Computed values

We ran LDA (VWN) on Br<sub>6</sub>Cs<sub>2</sub>HgSn (space group R-3) and found that its calculated smallest direct gap is 1.045 eV.
When Sc2S2Se (space group Immm) (+2% uniaxial strain along [001]) is calculated with DFT-r2SCAN, the volume is 23.2 Å³/atom.
We ran r2SCAN+D4 on TeS2 (space group C2) (+2.4% biaxial strain in the (100) plane) and found that its volume is 27.8 Å³/atom.
We ran DFT-r2SCAN on Co<sub>3</sub>Fe<sub>2</sub>Ni (space group P4mm) and found that its net magnetic moment is 1.93 μB/atom.
When PtTa (space group P4/mmm) is calculated with DFT-r2SCAN, the lowest optical phonon at the zone centre (negative if imaginary) is 114.6 cm⁻¹.
When CdHgZnSe3 (space group Cm) is calculated with rMS-RPBEl (remark: doubtful: it includes the strain energy of another functional's geometry), the formation energy is -0.43 eV/atom.
We ran DFT (LDA) on Hf<sub>3</sub>S<sub>5</sub>Se (space group Cm) (remark: doubtful) and found that its mean electron effective mass is 0.55 m_e.
We ran DFT-HSE06 on CdPb<sub>3</sub>Se<sub>4</sub> (space group Pm-3m) and found that its bulk modulus is 53 GPa.
When B<sub>2</sub>Ir<sub>3</sub>Y (space group P6/mmm) is calculated with PBEsol+SOC, the density of states within about 0.2 eV of the Fermi level is 0.352 states/eV per atom.
We ran BEEF-vdW on BaO<sub>8</sub>SnV<sub>2</sub> (space group P-3m1) and found that its lowest optical phonon at the zone centre (negative if imaginary) is -55.84 cm⁻¹.
We ran GW (G0W0@r2SCAN) on Ba2Ca2SiGeS8 (space group Pm) and found that its calculated smallest direct gap is 4.460 eV.
We ran DFT (LDA) on In3AlP2As2 (space group P3m1) (-1.5% uniaxial strain along [1-100]) and found that its volume is 24.7 Å³/atom.
We ran DFT-r2SCAN on CoAuCu (space group P3m1) and found that its lowest optical phonon at the zone centre (negative if imaginary) is 67.03 cm⁻¹.
We ran PET-MAD-S 1.6 (machine-learned potential) on Ga3AlP2As2 (space group R3m) (+2% biaxial strain in the (11-20) plane) and found that its volume is 22.2 Å³/atom.
When KNa<sub>2</sub>Sb (space group Fm-3m) is calculated with DFT-PBEsol, the calculated band gap is 0.80 eV. Measurements on KNa2Sb (Fm-3m) find a band gap of 1.0 eV.
When CoCu<sub>2</sub>In<sub>2</sub> (space group P3m1) is calculated with WC (remark: doubtful), the largest spin moment on one atom is 0.425 μB.